Q: What does rev-vdW-DF2 give for SiH3 adsorbed on Ru/Si-terminated CsCl-type RuSi(110) precovered with 6.2 CO per nm² (0.97 nm² surface supercell)?
A: The shortest bond from adsorbate Si to surface Ru is 2.41 Å, the shortest bond from adsorbate H to surface Ru is 1.79 Å and the longest Si-H bond length within the adsorbate is 1.66 Å.